## ordered Ta0.5Nb0.5Sb in Imm2, #44
DFT (LDA) results
cell volume per atom: 20.4 Å³ per atom

## ordered Cd0.5Hg0.5Se in Pmn2_1, #31
DFT-PBE results
a-axis lattice constant: 4.406 Å
b: 8.804 Å
unit cell dimension c: 6.233 Å
theoretical density: 6.469 g/cm3
average nearest-neighbour interatomic distance: 2.691 Å
average distance between Hg and its 4 nearest neighbours: 2.708 Å